First-principles data

r²SCAN predicts that CaCo<sub>2</sub>Ga<sub>2</sub>B (P4/mmm) has an EFG tensor eigenvalue V<sub>zz</sub> for Ca of -1.68 ×10²¹ V/m², an electric field gradient asymmetry η at the calcium nucleus of 0.00, an absolute value of the nuclear quadrupole coupling constant of calcium of 1.66 MHz, a max. NQR freq. (Ca) of 0.355 MHz, an EFG tensor eigenvalue V<sub>zz</sub> for Co of 3.89 ×10²¹ V/m² and an electric field gradient asymmetry η at the cobalt nucleus of 0.43.
r²SCAN gives MgHfPd<sub>3</sub> (Cm) a real relative permittivity (n² − k²) at 633 nm of 5.5 and a dielectric loss factor ε″ at 633 nm wavelength of 17.
HSE predicts that Ag<sub>3</sub>PTe<sub>4</sub> (Pmn2<sub>1</sub>) has a calculated band gap of 0.64 eV.
r²SCAN predicts that CaPmReN<sub>4</sub> (P2<sub>1</sub>/m) has a conduction-band effective mass of 1.40 m₀.
r²SCAN gives WCo (P6<sub>3</sub>/mmc) a L* value of 80, a color coordinate a* of 1, a color parameter b* of -1 and a chroma (C*<sub>ab</sub>) of 2.
r²SCAN gives Nb<sub>8</sub>N (P4<sub>2</sub>/mnm) a formation enthalpy of -0.33 eV atom⁻¹.
r2SCAN+rVV10 predicts that Sr4As3 (Pbam) has an E(VB) − E(VB−1) of 0.10 eV.
r2SCAN+rVV10 predicts that rhombohedral AsCl6InK2 (R3) has a cell volume per atom of 29.8 Å^3/atom.